rev-vdW-DF2//r²SCAN+rVV10 run on β-phase ZrF4(100), reaction Zr(acac)3* + F* + Sn(acac)2(g) → Zr(acac)4* + SnF(acac)(g) at a top Zr atom (originally bonded to 6 F), 1.54 nm² surface cell (remark: not checked against measurements; a state may be metastable; crowded by its periodic images) finished: energy of reaction for ligand uptake = 0.37 eV
HSE06 on r²SCAN geometries run on As-doped SnO2 (P42/mnm, 4.17% of Sn sites substituted, 1.1×10²¹ cm⁻³), neutral dopants in a periodic supercell, undoped r2SCAN lattice parameters, without SOC (remark: not checked against measurements) finished: free electrons per dopant = 1, calculated EC − EV of the undoped host = 2.828 eV
HSE06 run on c-BAs, complex formed by a B-site vacancy and an As-site vacancy, lowest-energy configuration for each charge state (remark: not checked against measurements) finished: V_rel (q = +1, EF = VBM) = 1.5 Å^3, relaxation volume in charge state +1 with the Fermi level at the conduction band minimum = 0.4 Å^3, dE_f/dε_∥ ((001) biaxial strain, tension positive, charge state +1, EF = E_VBM) = -20 meV/%, strain sensitivity of the defect formation energy under [110] uniaxial tensile stress, signed minimum over orientations (q = +1, Fermi level at VBM) = -24 meV/%, formation energy change per unit tensile strain under [110] uniaxial stress, highest value over orientations, q = +1, EF at the valence band maximum = 4 meV/%
r²SCAN+rVV10 run on wurtzite GaN with Ge on 18.8% of the cation sites and compensating vacancies on 6.25% of the cation sites, stress-free, one quasi-random Ga36Ge9N48 cell, single domain (remark: this method missed its lab check) finished: d33 = 2.9 pm/V, d31 = -1.5 pm/V, d15 = -3.4 pm/V, clamped-film piezoelectric coefficient d33,f along c = 2.20 pm/V
r2SCAN run on N on O's site with added H near the interface of amorphous HfO2 on amorphous InGa3Zn2O8, 6.4 Å into the amorphous InGa3Zn2O8 from interface 1 (remark: one site in one model; the passivant doesn't stay bonded at the defect; includes a wider rearrangement of the stack; its depth differs with its charge; the same calculation in HSE06 missed its lab check) finished: Fermi level above the amorphous InGa3Zn2O8 VBM at which charge states +2 and 0 have equal formation energy = 0.18 eV
scalar-relativistic CCSD(T) run on neutral W atom interacting with a neutral Bi atom in vacuum, lowest electronic state found, relative to the separated-atom limit (remark: not checked against measurements) finished: interaction energy at a separation of 1 Å = 359.9 eV, interaction energy at a separation of 1.1 Å = 232.3 eV
PBEsol ΔSCF on r²SCAN+rVV10 geometries run on Si0.5Ge0.5(100) with Si–OH and Ge–H on every dimer, alternating sides along the dimer row, Hf atom (in C6H18HfN3; bonded to 3 N, and to O of the surface) of the adsorbed product of the step O-H* + Hf(NMe2)4 → O-Hf(NMe2)3* + HNMe2, at a coverage of 0.82/nm² (remark: its lab check passed, but had no case like this; one random arrangement of the alloy; its calibration, in a metal, may not carry over; the product may have lower forms; less sure for a transition metal in a compound) finished: Hf 4f7/2 binding energy (referenced to the vacuum level of the adsorbate-free surface, calibrated to one measured line) = 19.43 eV
r²SCAN+rVV10 run on polar o-phase of HfO2 (Pca2₁), single-domain (011) epitaxial film at 0% in-plane biaxial strain, 1 ∥ long axis, 3 ∥ polarization defined relative to the fluorite phase (remark: not checked against measurements) finished: effective thin-film piezoelectric coefficient d33,f (substrate-clamped, along the surface normal) = -1.45 pm/V
harmonic transition-state theory on RPBE//rev-vdW-DF2 run on NO* dissociation to N* and O* on the Co/Si-terminated CoSi2(110) surface finished: log10 of the forward rate constant in s⁻¹ at 200 °C = 5.6, log10 of the forward rate constant in s⁻¹ at 300 °C = 6.7, log10 of the forward rate constant in s⁻¹ at 400 °C = 7.5, log10 kb (s⁻¹ per site, unit coverages) at 300 °C = -13.2
rev-vdW-DF2 run on reaction of adsorbed Si3H8 with adsorbed I to form adsorbed SiH3SiH2SiH2 and HI on the Si-terminated (210) surface of TiSi (lattice constants b < c < a) (remark: this method missed its lab check; an adsorbate has partly split) finished: Ea relative to separately adsorbed reactants = 1.20 eV
r²SCAN+rVV10 run on Ga2S3 monolayer in the α-In2Se3 structural family, at +1% biaxial strain, uniform polarization reversal at fixed lattice, starting with the fourfold metal below and sixfold above, s is the path length over all atoms (remark: not checked against measurements) finished: electrostatic potential difference Δφ at reaction coordinate s = 2.09 Å, vacuum above minus below = 0.00 V
HSE06 on r²SCAN geometries run on amorphous InGaZnO4 of low density (5.24 g/cm³), Ga atom (neighbours O at 1.83, 1.83, 1.86 and 1.88 Å; nearest metal Ga at 2.97 Å; 3.51 Å from the defect) at interstitial H (charge +1; as a hydroxyl; nearest metals In at 2.6 Å, Zn at 2.6 Å, Ga at 2.7 Å, In at 2.8 Å and Zn at 2.8 Å) (remark: such values missed their lab check; a learned potential made the glass) finished: nuclear quadrupole coupling constant C_Q of ⁷¹Ga = 7.4 MHz, ηQ = 0.59
r²SCAN+rVV10 run on amorphous SiO2 functionalized with Si-CH3 at 4.1 groups per nm², etch step (*O)3Si(CH3) + HF(g) + NH3(g) → (*O)2SiF(CH3) + *OH + NH3(g) (HF breaking the Si-O back bond, with NH3 as the proton's relay), reaction site: Si, initial bonds to O: 1.62, 1.64 and 1.67 Å, to C: 1.85 Å, bond broken: 1.62 Å, cell area: 1.45 nm² (remark: not checked against measurements; one patch of a glass that a learned potential made; one site of one small amorphous model) finished: simultaneous adsorption energy of both reactant molecules (below zero when bound) = -1.14 eV, ΔEr for the most favorable site identified (isolated reactants → isolated products) = -2.15 eV
rev-vdW-DF2 run on SiF2_ad → SiF_ad + F_ad on RhSi(011) (MnP-type, Si-terminated, axes b < a < c) finished: F–Si distance in the transition state, breaking bond = 2.29 Å, TS imaginary mode frequency with a frozen slab (absolute value) = 92 cm-1, net Bader charge of the adsorbate at the transition state = -0.10 e, ZPVE correction to the forward barrier height = -0.03 eV
rev-vdW-DF2 run on bare Ru(0001), band of the Mo-Cl stretch of Cl bonded to Mo and Ru (one mode per cell) at the reacting site after the step MoOCl4 → MoOCl3* + Cl*, 1.0 nm² cell (remark: not checked against measurements; the product may have lower forms) finished: IR band intensity per simulation cell (electric field along the surface normal) = 1.5 km/mol
LC-ωPBE-D3(BJ)/SMD//B3LYP-D4 with no outer waters run on the aqueous conversion of [Ti(C2O4)(OH)3(H2O)]⁻ (distorted octahedral, singlet, ligand bound by 2 carboxyl O) to [Ti(C2O4)(OH)3]⁻ (trigonal bipyramidal, singlet, ligand bound by 2 carboxyl O), balanced by liquid water; ligand, in any protonation state: oxalate (remark: not checked against measurements) finished: standard free energy change ΔG° at 25 °C = 0.8 kJ/mol